Simulation summary

We ran PET-OMat-S (machine-learned potential) on Li₂AgPd(110) (space group Fm3̄m) (6.3 Å film) and found that its E_surf is 0.8 J/m^2.
We ran r²SCAN on the (110) surface of CoCu2 (space group I4/mmm) (3.5 Å film) (remark: doubtful: it includes the strain energy of another functional's geometry) and found that its E_surf is 1.9 J/m^2.